Calculated properties

Formula	Space group	System	Theory	Result
Ge10SiC	Cm	-	GFN1-xTB (tight binding)	density of states within about 0.4 eV of the Fermi level 0.120 states/eV per atom
AuAlSiO4	I-4	-	DFT-LDA	electron effective mass 0.43 m_e
BaPt3Si	P4/nmm	-	GGA-PBEsol	volume 19 Å³/atom
Nd2Ru2Al2C	C2/m	-	v2-sregTM	density of states within about 0.2 eV of the Fermi level 0.631 states/eV per atom; spin polarisation near the Fermi level 7.74 %; largest spin moment on one atom 2.847 μB
XeCl4	I4/m	at 4 GPa	optB86b-vdW	calculated band gap 1.0 eV
Al2PAs	P-4m2	-	GFN1-xTB (tight binding)	lowest optical phonon at the zone centre (negative if imaginary) 58.68 cm⁻¹
1T-TiTe2	-	+1% [11-20] uniaxial strain	rVV10	density of states within about 0.2 eV of the Fermi level 0.523 states/eV per atom; mean Fermi velocity 3.663 10⁵ m/s; energy relative to the unstrained cell 0.548 meV/atom; uniaxial stress, positive in tension 0.622 GPa
W2B3	Cmcm	-	optB86b-vdW	volume 9 Å³/atom